Simulation summary

According to rev-vdW-DF2//r2SCAN+rVV10, the reaction Ru(dmbd)(CO)3 → Ru(dmbd)(CO)2* + CO* (Ru(dmbd)(CO)3 = tricarbonyl(2,3-dimethylbutadiene)ruthenium) at a full inhibitor layer of aniline (bound by aniline → C6H6N* + ½ H2; 1.9 per nm²) on bare Ru(0001) (1.57 nm² cell) (remark: not checked against measurements) has an energy change of reaction from isolated reactants to adsorbed products of -3.71 eV.